{"formula": "HP-Bi2O3", "case": "Pd_Bi (5-fold site), 6.25% Pd", "xc": "PBEsol+DMFT", "max. long-lived d moment (PM state) [Bohr magnetons]": 0.760, "maximum equal-time d-shell moment [Bohr magnetons]": 1.194}
{"formula": "Cl8Mn3Na2", "sg": "No. 166", "case": "I_Cl (3-fold site), 1 in 16", "xc": "PBEsol+DMFT", "max. long-lived d moment (PM state) [Bohr magnetons]": 4.877, "maximum equal-time d-shell moment [Bohr magnetons]": 4.889}
{"formula": "corundum-type V2O3", "sg": "R-3c", "xc": "PBEsol+DMFT", "max. long-lived d moment (PM state) [Bohr magnetons]": 1.621, "maximum equal-time d-shell moment [Bohr magnetons]": 2.059}
{"formula": "Ru4FeAl5", "sg": "P4/mmm", "case": "neutral Al-on-Ru antisite (8-fold site), 40-atom cell", "xc": "PBEsol+DMFT", "max. long-lived d moment (PM state) [Bohr magnetons]": 2.202, "maximum equal-time d-shell moment [Bohr magnetons]": 2.489}
{"formula": "HfNbAg", "sg": "P4/nmm", "xc": "PBEsol+DMFT", "max. long-lived d moment (PM state) [Bohr magnetons]": 0.089, "maximum equal-time d-shell moment [Bohr magnetons]": 1.740, "mass enhancement m*/m": 1.062}
{"formula": "Co3GaMg2", "case": "(10-10)-oriented slab, about 8 Å thick (on the ordered crystal's own axes), with Fe for the outermost Co", "xc": "PBEsol+DMFT", "max. long-lived d moment (PM state) [Bohr magnetons]": 2.402, "maximum equal-time d-shell moment [Bohr magnetons]": 2.591}
{"formula": "NiO10Se2V2", "sg": "No. 2", "xc": "PBEsol+DMFT", "max. long-lived d moment (PM state) [Bohr magnetons]": 1.807, "maximum equal-time d-shell moment [Bohr magnetons]": 1.869}
{"formula": "Fe6Ge6Mg", "sg": "No. 191", "xc": "PBEsol+DMFT", "max. long-lived d moment (PM state) [Bohr magnetons]": 1.024, "maximum equal-time d-shell moment [Bohr magnetons]": 1.925, "mass enhancement m*/m": 2.556}